Simulation summary

LDA run on TiO2 anatase, (001) film, -1% epitaxial strain, I41/amd phase, ideal anatase axes, a ≤ b (remark: the same calculation in r2SCAN+rVV10 missed its lab check; r2SCAN+rVV10 missed a lab check of how strain shifts anatase's soft mode) finished: a-axis soft-mode frequency = 253 1/cm, ω_soft (E ∥ b) = 253 1/cm, frequency of the soft mode polarized along c = 343 1/cm, fractional soft-mode contribution to ε_ion along a = 0.67, soft-mode dielectric strength normalised to the sum over all polar phonons (E ∥ b) = 0.67, soft-mode fraction of the ionic dielectric constant along c = 1
r2SCAN run on a-InGaZnO4 at a low density of 5.53 g/cm³, O atom (bonded to 2 In and 1 Zn; 3.89 Å from the defect) at an O vacancy (charge +2; the missing O was bonded to 2 In and 1 Ga; nearest metals In at 2.2 Å, Ga at 2.3 Å, In at 2.4 Å, In at 3.3 Å and Ga at 3.6 Å) (remark: such values missed their lab check; a learned potential made the glass; the sign means little, as η is near 1) finished: C_Q(¹⁷O) = 2.95 MHz, asymmetry η_Q of the quadrupole coupling tensor = 0.99
HSE06 on r²SCAN+rVV10 geometries run on vacuum-separated Hf0.5Zr0.5O2 (001) slab containing 6 cation planes and constructed from the non-centrosymmetric orthorhombic structure (space group Pca2_1), polar axis c, Hf and Zr in alternate planes, in-plane lattice relaxed, with areas as cut, with 1 × (OH⁻ added on the positive face and H⁺ added on the negative face) per 26 Å² cell (remark: this method missed its lab check; sensitive to the arrangement of H; the k-mesh can miss a band edge) finished: ionisation potential from the bulk valence band maximum at the positively polarised face = 7.54 eV, ionisation potential from the bulk valence band maximum at the negatively polarised face = 7.29 eV
rev-vdW-DF2 run on bare α-Al2O3(0001) slab, ordered monolayer of the thiol C6H6S (R-SH → RS* + H*, R = phenyl, H* on a surface anion), grafting density 3.41 molecules/nm², 2 per simulation cell (remark: this kind of calculation missed its lab check; such tilts were far too large) finished: avg. tail tilt vs. surface normal = 62.5 deg
r²SCAN+rVV10 run on bare cubic TaN(100), distorted, reaction HfI4 → HfI3* + I*, 1.54 nm² cell (remark: not checked against measurements; a structure isn't fully relaxed; its electronic state is in doubt; the ideal slab's distortion is peculiar to this cell; the product is barely a minimum) finished: energy change of reaction from isolated reactants to adsorbed products = -3.86 eV
optB88-vdW//rev-vdW-DF2 run on AlF(ads) on Mo(111), supercell area of 1.2 nm² (remark: not checked against measurements; at best metastable in rev-vdW-DF2) finished: coverage-averaged adsorption energy at 12.5/nm², per adsorbate, negative when stable = -2.81 eV
r2SCAN run on polar orthorhombic ZrO2 doped with 6.25% Y (cation-site basis) with both compensating (1.56%) and uncompensated (3.12%) vacancies on the O sites, 0 GPa, one Zr30Y2O61 quasirandom supercell, spatially uniform +P to −P switching, tetragonal pathway (remark: the same calculation in r2SCAN+rVV10 missed its lab check; real films switch at far lower fields) finished: forward intrinsic coercive field (maximum-slope estimate from the switching path) = 8.5 MV/cm, intrinsic coercive field for backward switching, from the steepest slope of the energy path = 5.6 MV/cm
HSE06-D3(BJ)//r²SCAN+rVV10 run on non-crystalline SiO2 with 4.1 surface OH per nm², reaction OH* + EtSH → SEt* + H2O (surface group's replacement), 1.45 nm² supercell (remark: not checked against measurements; one patch of a glass that a learned potential made) finished: activation energy from the adsorbed state = 1.96 eV, transition state energy with respect to the isolated reactants = 1.10 eV, reverse reaction barrier relative to the adsorbed product state = 0.92 eV
PBE0-D3(BJ)//ωB97X-D3(BJ) run on gaseous GaH3(NHMe2), name: (dimethylamine)trihydridogallium (remark: not checked against measurements; the ion is at best metastable; a dipole-bound anion wouldn't show in this basis) finished: adiabatic electron affinity for forming the anion as weakly bound fragments = -0.39 eV
transition-state theory on r²SCAN-D4//PBE0-D3(BJ) run on gas-phase reaction GeEt4 + HF → GeEt3F + C2H6 (remark: not checked against measurements; the barrier from the reactants' complex may be much higher) finished: base-10 logarithm of the per-molecule reaction rate in s⁻¹ at 200 °C and p(co-reactant) = 100 Pa = -10.4, base-10 logarithm of the per-molecule reaction rate in s⁻¹ at 300 °C and p(co-reactant) = 100 Pa = -8.0, base-10 logarithm of the per-molecule reaction rate in s⁻¹ at 400 °C and p(co-reactant) = 100 Pa = -6.3
CCSD(T)//PBE0-D3(BJ) run on the gas-phase reaction GeH3(iPr) → GeH2 + C3H8 (remark: not checked against measurements) finished: reaction enthalpy at 298 K = 132.5 kJ mol⁻¹
r²SCAN-D4//ωB97X-D3(BJ) run on gas-phase dissociative electron attachment e⁻ + GaMe2(OMe) → GaMe2 + OCH3⁻ (remark: not checked against measurements) finished: 0 K thermochemical limit for the reaction = 2.46 eV
r²SCAN+rVV10 run on Mg_In point defect in suspended monolayer InSe finished: favoured charge state q for E_F in the middle of the gap = -1 e
transition-state theory on optB88-vdW//r²SCAN+rVV10 run on amorphous MoO3 with 4.1 OH/nm² (model of the native oxide on Mo), reaction O-H* + butanal → O-(butanal·H)*, cell footprint 1.46 nm², gas pressure set to 10 Pa (remark: r2SCAN+rVV10 missed its lab check on sticking probabilities; an upper limit; from a constrained structure, not a true saddle; one patch of a glass that a learned potential made; with estimated vibrations) finished: activation energy for reaction out of the adsorbed state from the Arrhenius equation at 250 °C = 0.54 eV, log10 of the first-order rate constant for reaction of the adsorbed species, in s⁻¹, at 250 °C = 6.6, log10 of the reverse rate constant in s⁻¹ at 250 °C = 8.5, log10 of forward reaction events per site per second at 250 °C, disregarding the reverse reaction = 3.4
r2SCAN run on C_i at the 52.2° Σ75 (3 -4 0)/(2 -11 10) asymmetric GB in NiAl (CsCl type), site 56 of 108, sorted from most to least stable with an ML potential, 0.81 solute atoms nm⁻² finished: minimum C-Ni internuclear distance = 1.90 angstrom, Bader partial charge on the C solute = -2.17 e, atomic volume of the C solute (Voronoi) = 7.9 Å^3
HSE06 run on β-Si3N4, N on the Si site, ground-state configuration in each charge state (remark: not checked against measurements) finished: ΔE^f (q = +1, E_F = E_v, hydrostatic, ΔV/V_0 = -1.5%) = -279 meV, ΔE^f (q = +1, E_F = E_v, hydrostatic, ΔV/V_0 = +1.5%) = 266 meV, formation enthalpy change of the defect in charge state +1 with -2% equibiaxial strain in the (001) plane, Fermi energy at the valence-band edge = -592 meV, formation enthalpy change of the defect in charge state +1 with +2% equibiaxial strain in the (001) plane, Fermi energy at the valence-band edge = 496 meV, E_form(ε = -1%) − E_form(ε = 0), uniaxial σ ∥ [100], q = +1, E_F = E_V, lowest-energy orientation = -97 meV, E_form(ε = +1%) − E_form(ε = 0), uniaxial σ ∥ [100], q = +1, E_F = E_V, lowest-energy orientation = 60 meV
r²SCAN-D4//PBE0-D3(BJ) run on the gas-phase reaction RuI3 + SiH4 → RuHI2 + SiH3I (remark: not checked against measurements) finished: reaction enthalpy at 298 K = 14.7 kJ mol⁻¹
TASK on r²SCAN+rVV10 geometries run on Ta-substituted 2H-MoS2 (P63/mmc, 4.17% of Mo replaced, N_Ta = 7.7×10²⁰ cm⁻³), bulk layered host at its undoped r2SCAN+rVV10 lattice constants, regularly spaced neutral dopants, without spin-orbit effects (remark: not checked against measurements) finished: p/N_A = 1
LC-ωPBE-D3(BJ)/SMD//B3LYP-D4 with no outer waters run on reaction [Cu(H2O)4]⁺ + H2NSO3⁻ ⇌ [Cu(H2NSO3)(H2O)3] + H2O in water, ligand, in any protonation state: sulfamate (remark: the same calculation in ωB97M-V/SMD missed its lab check; the method's mean absolute error on like measurements is 8.8 log units) finished: base-10 logarithm of the binding constant K at 25 °C = 4.0
PBEsol + non-self-consistent spin-orbit coupling on rescaled r²SCAN geometries run on Ir [#225], unsupported 1.16-nm-thick nanosheet with (100) faces, made, 6 layers of atoms, upper face decorated with ordered fluorine adatoms (6.7 nm⁻²), J ∥ [001], T = 300 K (remark: not checked against measurements) finished: ballistic conductance per unit width for a Fermi level shift of -0.2 eV = 18.9 G₀/nm, ballistic conductance per unit width for a Fermi level shift of -0.1 eV = 17.9 G₀/nm, ballistic conductance per unit width for a Fermi level shift of +0.1 eV = 17.4 G₀/nm, ballistic conductance per unit width for a Fermi level shift of +0.2 eV = 17.5 G₀/nm
ωB97M-V/SMD//B3LYP-D4 run on the intermediate in the aqueous oxidation of the Si-H bond of SiH(SiH3)2-H (a cluster model of silicon) by HO2⁻, 1 further explicit water, etchant at 1 mol/L, multistep oxidation; at this point: adduct finished: Wiberg bond index (WBI) for the Si-H bond to the departing group = 0.90, IAO charge on the central Si atom = 0.40 e, net atomic charge of the leaving H from IAO population analysis = -0.17 e, Wiberg bond order of the new Si–O bond = 0.35
r²SCAN+rVV10 run on Si2N2O layer on Si(001), Si dangling bond (backed by three Si, a centre of the Pb family) near the interface, 0.8 Å into the Si from interface 1, total charge 0, reaction: Si• + H2 → Si-H + H (remark: one path at one site in one model; the released atom ends up bonded, not free; an end point may not be fully relaxed; the path dips below its start; the same calculation in HSE06 missed its lab check) finished: initial-state energy, E_IS, with the lone neutral dangling bond and H2 in the gas phase as the energy zero = 0.28 eV
RPBE-D3//r²SCAN+rVV10 run on dicobalt hexacarbonyl tert-butylacetylene adsorbed on bare monoclinic HfO2(-111), coverage 0.76 per nm², reacted: 3 of its O on 1 Hf, 1 of its Co on 1 O, rearranged, and in the adsorbate 1 Co-C bond opened and 1 C-C and 2 Co-C bonds formed (remark: not checked against measurements; other products may be lower) finished: E_ads for reactive adsorption from the gas phase (negative if exothermic) = -1.21 eV
r2SCAN run on Y3Rh2Si3 [#63], r²SCAN geometry, a < b < c setting finished: ballistic-limit conductance per cross-sectional area, current crossing the (001) plane = 0.202 ×10¹⁵ S/m², ballistic-limit conductance per cross-sectional area, current crossing the (100) plane = 0.326 ×10¹⁵ S/m², ballistic-limit conductance per cross-sectional area, current crossing the (010) plane = 0.232 ×10¹⁵ S/m², ballistic-limit conductance per cross-sectional area, current crossing the (110) plane = 0.319 ×10¹⁵ S/m², ballistic-limit conductance per cross-sectional area, current crossing the (101) plane = 0.324 ×10¹⁵ S/m², ballistic-limit conductance per cross-sectional area, current crossing the (011) plane = 0.234 ×10¹⁵ S/m²